First-principles data

WSeTe, 2D sheet; GGA-PBEsol; lowest optical phonon frequency at Γ (imaginary shown as negative) 140.1 1/cm
Ru₂Ni₂CuAl₅ (P2/m); PET-OMat-S (machine-learned potential); lowest optical phonon frequency at Γ (imaginary shown as negative) 109.0 1/cm